Calculations on HfGeS3 (space group Pnma) (at 300 K) with r²SCAN+rVV10 yield a median speed (heat carriers along the best direction) of 1.8 km/s and a median lifetime (heat carriers along the best direction) of 9.1 ps.